Computed values

compound, space group, functional, result
Ra3Np2N6, I4/mmm, DFT (r2SCAN), Np 6d PDOS per atom integrated over occupied states 2.3; band center ε_6d − EF of occupied Np states -3.31 eV; Np 5f PDOS per atom integrated over occupied states 3.9; band center ε_5f − EF of occupied Np states -1.20 eV; N 2p PDOS per atom integrated over occupied states 3.9; band center ε_2p − EF of occupied N states -1.85 eV
Ca₂La₂Rh₃, R-3m, DFT (r2SCAN), real part of the dielectric constant at a wavelength of 633 nm -4.6; imaginary permittivity ε″ at 633 nm 16
NiPdB, Fdd2, DFT (r2SCAN), imaginary part of the interband dielectric function at 3 eV 13; imaginary part of the interband dielectric function at 5 eV 8.4
Cd₃(CO₃)(SeO₃)(OH)₂, Pnma, hybrid DFT (HSE06), theoretical band gap 4.9 eV
Nb₅Al₄, P6₃/mcm, DFT (r2SCAN), imaginary part of the interband dielectric function at 3 eV 16; imaginary part of the interband dielectric function at 5 eV 9.1
ordered Ba₀.₂₅Sr₀.₇₅S, Cmmm, r2SCAN+rVV10, me* along b 0.45 m_0; me* along c 0.45 m_0; me*[100] 0.46 m_0
Rb₃K₂US₆, C2/m, r2SCAN+rVV10, net magnetic moment μ 0.1 Bohr magnetons per atom
CaGeP2, I-42d, DFT (r2SCAN), average Bader charge of Ca 1.49 e; average Bader charge of Ge 0.76 e; average Bader charge of P -1.13 e